Calculated properties

crystal; symmetry; system; theory; result
K3Ba6SbAs2O3; C2/m, No. 12; -; HSE06; "calculated minimum direct band gap 0.990 eV; directionally averaged hole effective mass (harmonic mean) 0.210 m_e"
HgMg3S3Te; R3m, No. 160; -; HSE06; calculated minimum direct band gap 0.955 eV
C4Br6; C2/m, No. 12; -; r2SCAN+D3(BJ); calculated minimum direct band gap 3.440 eV
ordered Si0.5Ge0.3Sn0.2; Cm, No. 8; ε_[001] = -0.75%, uniaxial; HSE06@PBE; calculated minimum direct band gap 0.888 eV
CsCdCl2Br; P4/mmm, No. 123; -; HSE06; "calculated minimum direct band gap 3.045 eV; isotropic shear modulus μ (Hill approximation) 14.44 GPa; E_Hill 37.43 GPa; elastic tensor component C11 54.52 GPa; elastic tensor component C12 21.47 GPa; elastic tensor component C13 17.77 GPa"
Ga3In4As4Sb3; R3m, No. 160; at p = 4 GPa; r2SCAN; calculated minimum direct band gap 0.441 eV
MgAg2SnS4; I-42m; -; HSE06; "calculated minimum direct band gap 1.671 eV; directionally averaged hole effective mass (harmonic mean) 0.525 m_e"
Cs2LuScS4; R-3m, No. 166; -; HSE06; "calculated minimum direct band gap 3.529 eV; isotropic shear modulus μ (Hill approximation) 29.37 GPa; E_Hill 72.97 GPa; elastic tensor component C11 88.80 GPa; elastic tensor component C12 25.29 GPa; elastic tensor component C13 24.25 GPa"
ordered Cd0.25Hg0.75S; P-43m, No. 215; -; HSE06; calculated minimum direct band gap 0.803 eV
Zn2Cd2SSe3; P-421m, No. 113; -; WC; calculated minimum direct band gap 0.750 eV
RbLiH2Br2Cl2; C2, No. 5; ε_[010] = -2.4%, uniaxial; HSE06; "calculated minimum direct band gap 5.632 eV; directionally averaged hole effective mass (harmonic mean) 1.946 m_e"
C4H11NO2Te; Pmn21, No. 31; at p = 6 GPa; optB88-vdW; calculated minimum direct band gap 2.555 eV
perfluoronaphthalene (C10F8); -; at p = 1 GPa; LDA; calculated minimum direct band gap 2.921 eV
CsHgScF6; P312, No. 149; lattice fixed to that of CsHgGaF6; HSE06; calculated minimum direct band gap 5.484 eV
TiZr3S4Se4; P3m1; +1% uniaxial strain along [1-100]; TASK; calculated minimum direct band gap 0.921 eV
BeZn2Se2Te; P3m1, No. 156; +0.75% biaxial strain parallel to (10-10); TM; calculated minimum direct band gap 0.840 eV
SrMg2PbTe4; P2/m; -; HSE06; calculated minimum direct band gap 1.902 eV
Ba2PbWO6; C2/m, No. 12; lattice fixed to that of Ba2CaWO6; PBEsol; calculated minimum direct band gap 1.354 eV
La2C2N4ClF; Pm, No. 6; -; HSE06; calculated minimum direct band gap 4.875 eV
KOsAlH6; P312, No. 149; -; HSE06; calculated minimum direct band gap 3.640 eV
Si2H8NO2P; P21/c, No. 14; -; HISS; calculated minimum direct band gap 4.941 eV
CaPb2Te3; I4/mmm, No. 139; -; LDA; calculated minimum direct band gap 1.098 eV
CaZrN2O8; P-3, No. 147; -; HSE06; "calculated minimum direct band gap 5.012 eV; directionally averaged hole effective mass (harmonic mean) 1.754 m_e"
Ba2SbTaO6; R-3, No. 148; at p = 6 GPa; r2SCAN; calculated minimum direct band gap 1.763 eV